crystal	case	theory	remark	result
the gas-phase dissociative ionization e⁻ + SiH3(NHMe) → SiH3⁺ + NHMe + 2 e⁻	-	CCSD(T)//ωB97X-D3(BJ)	not checked against measurements	thermodynamic threshold energy at 0 K 12.17 eV
neutral Ti atom interacting with a neutral Cd atom in vacuum	in the lowest electronic state located	scalar-relativistic r²SCAN	-	HOMO energy at 2.2 Å -3.73 eV; HOMO energy at 2.4 Å -3.57 eV; HOMO energy at 2.6 Å -3.43 eV
one Nb atom on a freestanding ML h-BN membrane with a double-vacancy (DV) defect	-	RPBE on r²SCAN+rVV10 geometries	the same calculation in r2SCAN+rVV10 missed its lab check	depth of the deepest binding site below the free-atom energy (positive if bound) 8.43 eV; transition-state energy relative to the isolated atom, for passage through the sheet -7.33 eV; energy change from an adatom on the pristine sheet to the most stable site -7.97 eV; energy at the top of the pass-through path measured from the adatom state on the pristine monolayer -6.86 eV
the gas-phase dissociation Hf(NMe2)3(OiPr) → Hf(NMe2)2(OiPr) + NMe2	-	ωB97M-V//ωB97X-D3(BJ)	not checked against measurements	bond strength (BDE, 0 K) 4.11 eV
the gas-phase reaction SiH2(NMe2)2 + HF → SiHF(NMe2)2 + H2	-	r²SCAN-D4//PBE0-D3(BJ)	not checked against measurements; the barrier from the reactants' complex may be much higher	enthalpy of activation at 298 K (one step, relative to separated reactants) 81.1 kJ mol⁻¹
gas-phase reaction TiH4 + H2S → TiH3(SH) + H2	-	ωB97M-V//PBE0-D3(BJ)	not checked against measurements	ΔH_rxn at 298 K -131.2 kJ mol⁻¹; ΔrG (298 K, 1 bar) -131 kJ mol⁻¹; ΔrG (500 K, 1 bar) -131 kJ mol⁻¹; ΔrG (700 K, 1 bar) -133 kJ mol⁻¹
CH3C(CH2)N* → CH3C(CH)N* + H* on Mo(111)	-	optB88-vdW//rev-vdW-DF2	the same calculation in rev-vdW-DF2 missed its lab check	transition-state energy relative to the adsorbed reactant 0.30 eV
hydroxylated m-HfO2(-111) slab with 2.3 singly coordinated and 2.3 bridge-bonded OH groups per nm² of surface	Hf atom (bonded to 4 I, and to O of the surface) of intact adsorbed HfI4, coverage = 0.76/nm2	HSE06 ΔSCF on r²SCAN+rVV10 geometries	its lab check passed, but had no case like this; at best metastable, as a reacted form is lower; a bond of the surface opens; less sure for a transition metal in a compound	XPS chemical shift of Hf 4f7/2 from the substrate component 0.86 eV